At the r2SCAN level, interstitial hydrogen near the interface of an Al2O3 layer on In-terminated InAs(001) (2.1 Å into the InAs from interface 2, the lower cation-terminated (001) face of InAs against Al2O3, bonded to 1 As at charge +1, bonded to 1 In at charge -1) (remark: one site in one model; shallow levels aren't counted; includes a wider rearrangement of the stack) shows a lowest-energy charge state over the entire InAs bandgap of 1 e.